compound  symmetry  theory  result
C14H14FeO7  P2_1  r2SCAN+rVV10  DOS effective mass md* of the conduction band 16 mₑ; effective density of states for electrons at T = 300 K 1.6e+21 cm^-3; energy separation to the next conduction band 0.00 eV; density-of-states mass md* for holes 24 mₑ; valence-band effective DOS at 300 K 3e+21 cm^-3; E(VB) − E(VB−1) 0.00 eV
LiHoF4  I41/a  DFT (r2SCAN)  DOS effective mass md* of the conduction band 0.59 mₑ; effective density of states for electrons at T = 300 K 1.1e+19 cm^-3; energy separation to the next conduction band 0.44 eV; mh* 10 mₑ; density-of-states mass md* for holes 22 mₑ; valence-band effective DOS at 300 K 2.5e+21 cm^-3